Simulation summary

| Compound | System | Method | Remark | Oxygen-17 isotropic hyperfine coupling (HFC) [MHz] | Principal value of A(¹⁷O) with the smallest magnitude [MHz] | Intermediate-magnitude principal value of the ¹⁷O hyperfine tensor [MHz] | Largest-magnitude principal value of the ¹⁷O hyperfine tensor [MHz] |
|---|---|---|---|---|---|---|---|
| a-In-Zn-O (cation ratio In:Zn = 5:1) | O atom (neighbours In at 2.07 Å (which has 3 O), In at 2.16 Å (6 O), In at 2.28 Å (6 O), In at 2.36 Å (6 O); 3.08 Å from the defect) at an O vacancy (charge +1; the missing O was bonded to 3 In; nearest metals In at 1.8 Å, In at 2.0 Å, In at 2.2 Å, In at 3.6 Å and In at 3.6 Å) | LAK on r2SCAN geometries | not checked against measurements; a learned potential made the glass; this form is never the stable one in HSE06 | -29.0 | -17.3 | -17.5 | -52.0 |
| a-Ga-Zn-O (cation ratio Ga:Zn = 1:1) | O atom (neighbours Zn at 1.88 Å (which has 4 O), Zn at 1.88 Å (3 O), Zn at 1.88 Å (4 O); 3.33 Å from the defect) at an O vacancy (charge +1; the missing O was bonded to 1 Ga and 3 Zn; nearest metals Zn at 1.6 Å, Zn at 1.7 Å, Zn at 2.4 Å, Ga at 3.1 Å and Ga at 3.3 Å) | LAK on r2SCAN geometries | not checked against measurements; a learned potential made the glass; this form is never the stable one in HSE06 | -45.3 | -36.2 | -36.3 | -63.4 |
| amorphous In-Ga-Zn-O (In:Ga:Zn = 1:3:6) | O atom (neighbours Ga at 1.81 Å (which has 3 O), Zn at 1.87 Å (4 O), Zn at 1.91 Å (4 O); 2.89 Å from the defect) at an O vacancy (charge +1; the missing O was bonded to 2 Ga and 2 Zn; nearest metals Ga at 1.8 Å, Zn at 2.2 Å, Zn at 2.4 Å, Ga at 3.0 Å and Zn at 3.1 Å) | r2SCAN | not checked against measurements; a learned potential made the glass; it may ionize in a larger cell; this form is never the stable one in HSE06 | -70.9 | -62.6 | -63.2 | -87.0 |
| a-In-Ga-O (cation ratio In:Ga = 2:1) | O atom (neighbours In at 2.08 Å (which has 5 O), In at 2.16 Å (5 O), In at 2.17 Å (7 O), In at 2.38 Å (7 O); 2.75 Å from the defect) at an O vacancy (charge +1; the missing O was bonded to 4 In; nearest metals In at 1.9 Å, In at 2.1 Å, In at 2.3 Å, In at 2.5 Å and Ga at 3.4 Å) | HSE06 on r2SCAN geometries | not checked against measurements; a learned potential made the glass; it may ionize in a larger cell; this form is never the stable one in HSE06 | -38.5 | -31.6 | -31.8 | -52.2 |
| amorphous In-Ga-Zn-O (In:Ga:Zn = 1:4:1) | O atom (neighbours Ga at 1.81 Å (which has 3 O), Ga at 1.88 Å (4 O), In at 2.19 Å (5 O); 2.78 Å from the defect) at an O vacancy (charge +1; the missing O was bonded to 3 Ga; nearest metals Ga at 1.7 Å, Ga at 2.1 Å, Ga at 2.4 Å, Ga at 3.4 Å and In at 3.6 Å) | HSE06 on r2SCAN geometries | not checked against measurements; a learned potential made the glass; this form is never the stable one in HSE06 | -43.0 | -29.4 | -30.0 | -69.4 |
| amorphous In-Ga-Zn oxide (In:Ga:Zn = 2:1:2) | O atom (neighbours Ga at 1.91 Å (which has 4 O), Zn at 2.00 Å (4 O), Zn at 2.08 Å (4 O), In at 2.31 Å (5 O); 2.37 Å from the defect) at interstitial H (charge 0; as H on metal; nearest metals Zn at 1.7 Å, Zn at 2.0 Å, In at 3.1 Å, Ga at 3.1 Å and Zn at 3.3 Å) | r2SCAN | a learned potential made the glass; the structure isn't a minimum in HSE06; this form is never the stable one in HSE06 | -49.0 | -22.0 | -23.0 | -102 |
| low-density a-InGaZnO4 model with ρ = 5.53 g·cm⁻³ | O atom (neighbours Zn at 1.96 Å (which has 4 O), Zn at 2.05 Å (4 O), In at 2.19 Å (6 O), In at 2.51 Å (5 O); 3.38 Å from the defect) at an O vacancy (charge +1; the missing O was bonded to 3 In; nearest metals In at 1.9 Å, In at 2.0 Å, In at 2.6 Å, Ga at 2.9 Å and In at 3.1 Å) | HSE06 on r2SCAN geometries | not checked against measurements; a learned potential made the glass; this form is never the stable one in HSE06 | -66.7 | -52.4 | -52.9 | -94.6 |
| amorphous Ga-Zn oxide (Ga:Zn = 5:1) | O atom (neighbours Ga at 1.83 Å (which has 4 O), Ga at 1.87 Å (4 O), Zn at 2.01 Å (4 O); H at 2.13 Å; 2.13 Å from the defect) at interstitial H (charge 0; as H on metal; nearest metals Zn at 1.9 Å, Ga at 1.9 Å, Ga at 2.2 Å, Ga at 2.9 Å and Zn at 2.9 Å) | r2SCAN | a learned potential made the glass; this form is never the stable one in HSE06 | -45.6 | -25.5 | -25.7 | -85.4 |
| amorphous In-Ga-Zn oxide (In:Ga:Zn = 2:1:1) | O atom (neighbours Zn at 2.07 Å (which has 4 O), In at 2.16 Å (4 O), In at 2.21 Å (6 O), In at 2.24 Å (6 O); 3.97 Å from the defect) at an O vacancy holding one H (charge 0; as H on metal; the missing O was bonded to 3 In and 1 Zn; nearest metals In at 1.8 Å, Zn at 2.1 Å, In at 2.2 Å, In at 2.4 Å and Ga at 3.3 Å) | HSE06 on r2SCAN geometries | not checked against measurements; a learned potential made the glass; it may ionize in a larger cell; this form is never the stable one in HSE06 | -30.0 | -22.9 | -23.0 | -44.0 |
| amorphous In-Ga-Zn-O (In:Ga:Zn = 2:3:1) | O atom (neighbours Ga at 1.87 Å (which has 4 O), In at 2.09 Å (4 O), In at 2.14 Å (5 O); 2.57 Å from the defect) at an O vacancy holding one H (charge 0; as H on metal; the missing O was bonded to 2 In, 1 Ga and 1 Zn; nearest metals In at 1.9 Å, In at 2.0 Å, In at 2.6 Å, In at 2.8 Å and Ga at 3.4 Å) | LAK on r2SCAN geometries | not checked against measurements; a learned potential made the glass; this form is never the stable one in HSE06 | -64.1 | -50.5 | -50.9 | -90.9 |
| amorphous In-Ga-Zn oxide (In:Ga:Zn = 3:2:1) | O atom (neighbours Ga at 1.84 Å (which has 3 O), Ga at 1.92 Å (4 O), In at 2.12 Å (6 O); 2.73 Å from the defect) at an O vacancy (charge +1; the missing O was bonded to 3 In and 1 Ga; nearest metals Ga at 1.8 Å, In at 2.3 Å, In at 2.6 Å, In at 2.7 Å and In at 3.7 Å) | HSE06 on r2SCAN geometries | not checked against measurements; a learned potential made the glass; this form is never the stable one in HSE06 | -71.3 | -61.9 | -62.5 | -89.5 |
| a-In-Zn-O (cation ratio In:Zn = 1:2) | O atom (neighbours Zn at 1.92 Å (which has 4 O), In at 2.06 Å (4 O), In at 2.16 Å (6 O), Zn at 2.22 Å (5 O); 2.39 Å from the defect) at interstitial H (charge 0; as H on metal; nearest metals Zn at 1.7 Å, In at 2.0 Å, Zn at 2.3 Å, In at 2.8 Å and In at 2.9 Å) | HSE06 on r2SCAN geometries | a learned potential made the glass; the structure isn't a minimum in HSE06; this form is never the stable one in HSE06 | -19.9 | 1.3 | 1.4 | -62.4 |